Simulation summary

formula & space group & system & method & remark & density of states within about 0.4 eV of the Fermi level [states/eV per atom] & spin polarisation near the Fermi level [%] & net spin moment of the cell [μB] & largest spin moment on one atom [μB] \\
\hline
Sc2Cr2CSi2 & C2/m & neutral Cr-on-Sc antisite, 28-atom cell & r2SCAN & doubtful & 0.461 & 11.17 & 3.275 & 3.040 \\